Computed values

HSE12 run on triclinic LiMnPO5 in P-1, phosphorus-site germanium (Ge_P), 1/4 substitution finished: computed widest gap near the Fermi level = 3.061 eV, computed gap between filled and empty levels = 3.061 eV, net spin moment of the cell = 1 μB, largest spin moment on one atom = 2.650 μB
HSE06 run on hexagonal MoIr3 in P63/mmc, iridium-site zinc (Zn_Ir), 1/18 substitution finished: substitution energy = 0.81 eV
PBEsol run on MgCdZn2O4 in P-42m, neutral Zn vacancy, 32-atom cell finished: net spin moment of the cell = 1.927 μB, largest spin moment on one atom = 0.234 μB
DD-RSH-CAM run on tetragonal Zr3Pt4Sb4 in I-42m finished: computed widest gap near the Fermi level = 1.246 eV, computed gap between filled and empty levels = 1.246 eV
HSE06 run on monoclinic YMoN3 in P21/m, (110) face, slab thickness = 6.0 Å finished: computed smallest direct gap = 2.699 eV
PBEsol run on Cu2MoSe4, V substituting for Mo in a sheet, 1 in 4 finished: work function = 5.39 eV
MACE-MPA-0+D3(BJ) (machine-learned potential) run on stannite-type Cu2ZnGeSe4, copper-site cobalt (Co_Cu), 1/8 substitution finished: substitution energy = 0.54 eV
r²SCAN run on Mg2AgInTe4 in I-42m finished: computed widest gap near the Fermi level = 1.642 eV, computed gap between filled and empty levels = 1.642 eV
AM05 run on Sc2Mn2CoAl in C2/m (remark: doubtful: it includes the strain energy of another functional's geometry) finished: energy of mixing from Sc2Mn3Al and Sc2Co3Al in the R-3m structure = 16.40 meV/atom
HSE06 run on monoclinic Ta5Mo in C2/m, (100) face, slab thickness = 9.8 Å (remark: doubtful: it includes the strain energy of another functional's geometry) finished: surface energy = 2.68 J/m2
PBEsol run on orthorhombic RbNaCdTeSe in Ama2 finished: mean distance from Se to its 4 nearest neighbours = 2.783 Å
PBEsol run on trigonal Pb6SSe2Te3 in P3m1, neutral lead vacancy (V_Pb) (site 4 of 6), pure-element reservoirs, 36-atom supercell finished: defect formation energy = 1.99 eV
WC run on cubic Ba3SrPo4 in Pm-3m (remark: doubtful: it includes the strain energy of another functional's geometry) finished: energy of mixing from BaPo and SrPo in the Fm-3m structure = 12.91 meV/atom
r²SCAN run on Ga3Al5N7As in Cm, Zn substituting for Ga (site 1 of 3), 1 in 6 finished: substitution energy = -0.03 eV
r²SCAN+rVV10 run on monoclinic TiTa2VSi8 in C2 finished: density of states within about 0.4 eV of the Fermi level = 0.423 states/eV per atom
HSE06+D3 run on monoclinic MgPbBr4 in P2/m, 2D form, 2-layer slab finished: computed band gap = 3.85 eV
PBEsol+SOC run on tetragonal Mn2FeAl3 in P4/mmm, (110) face, slab thickness = 4.0 Å finished: surface energy = 2.08 J/m2
GAM run on triclinic CsTiSeS2 in P-1, (100) face, slab thickness = 5.4 Å finished: ionization energy = 4.73 eV
PBEsol run on tetragonal Ta3Nb4Mn in P4/mmm, (110) face, slab thickness = 11.3 Å finished: density of states within about 0.2 eV of the Fermi level = 1.149 states/eV per atom
BEEF-vdW run on orthorhombic Hf2Cu3Ga in Fmmm, neutral hafnium vacancy (V_Hf) (next to 8 Cu, 4 Ga and 2 Hf), 36-atom simulation cell finished: density of states within about 0.4 eV of the Fermi level = 0.679 states/eV per atom
LDA run on monoclinic PdNb2S3Se3 in Cm, 2D form, 1 layer thick finished: density of states within about 0.2 eV of the Fermi level = 0.190 states/eV per atom
HSE06 run on orthorhombic Sc2Pd2Ga in Immm, (001) face, slab thickness = 11.5 Å finished: computed band gap = 0.00 eV
r²SCAN run on orthorhombic SnSi3 in Pmmn, (100) face, hydrogen-terminated film, 10.1 Å thick finished: ionization energy = 4.82 eV
HSE06 run on trigonal In5AlP5Sb in P3m1, phosphorus-site silicon (Si_P) (site 2 of 5), 1/15 substitution finished: computed widest gap near the Fermi level = 0.525 eV, computed gap between filled and empty levels = 0.000 eV